Simulation summary

r²SCAN+rVV10 shifted to the HSE06 gap predicts that Hg2AgRb2Cl8 (C2/m) has a refractive index along the b axis at 589 nm of 0.99, a n(589 nm) at 20° from c of 1.80 and a refractive index at 589 nm in a direction 37° from the a axis of 2.19. r²SCAN shifted to the HSE06 gap predicts that KCuF6 (C2/m) has a refractive index at 589 nm in a direction 15° from the a axis of 2.17, a refractive index along the b axis at 589 nm of 2.19 and a n(589 nm) at 49° from c of 2.35.